- Sn₂PdCa in Cmcm, at 6 GPa: r²SCAN density of states N(E) averaged over approximately EF ± 0.2 eV 0.299 states/eV per atom
- K2FeRuO6 in R3m: SevenNet-l3i5 (machine-learned potential) cell volume per atom 14.6 Å³/atom
- Al₄CuCo₂ in R3̄m: PBEsol ΔHf -0.42 eV atom⁻¹
- KCuSe in P63/mmc: LDA ΔHf -0.69 eV atom⁻¹